Task: estimate the r2SCAN+rVV10 result for the band of the Si-O stretch of OH bonded to Hf and Si (one mode per cell) at the reacting site before the step O-HfCl3* + MeOH → O-HfCl2(OMe)* + HCl (earlier: HfCl4 binds at O-H and loses Cl as HCl) on α-cristobalite SiO2(101) with a single-silanol density of 4.9 nm⁻² (lateral cell size 1.6 nm²).
Answer: mean length of the stretching bonds 1.675 Å and Cartesian force constant between the bond's two atoms (along the bond) 18.7 eV/Å²